{"compound": "RaPd2", "space_group": "Fd-3m, cubic", "system": "element: H", "method": "r²SCAN", "mean binding energy of the H that fills it [eV]": 0.38}
{"compound": "LuPdIn", "space_group": "P-62m", "system": "element: H", "method": "r²SCAN", "mean binding energy of the H that fills it [eV]": 0.39}
{"compound": "CaZnIn", "space_group": "P-62m, hexagonal", "system": "element: H", "method": "r²SCAN", "mean binding energy of the H that fills it [eV]": 0.54}
{"compound": "Er2Rh3Ge", "space_group": "R-3m", "system": "element: H", "method": "r²SCAN", "mean binding energy of the H that fills it [eV]": 0.19}
{"compound": "LiMgCu", "space_group": "I4mm, tetragonal", "system": "element: H", "method": "r²SCAN", "mean binding energy of the H that fills it [eV]": 0.45}
{"compound": "CaCu5-type LaCu5", "space_group": "P6/mmm, hexagonal", "system": "element: H", "method": "r²SCAN", "mean binding energy of the H that fills it [eV]": 0.18}
{"compound": "Ca2Ag2In", "space_group": "P4/mbm, tetragonal", "system": "element: H", "method": "r²SCAN", "mean binding energy of the H that fills it [eV]": 0.20}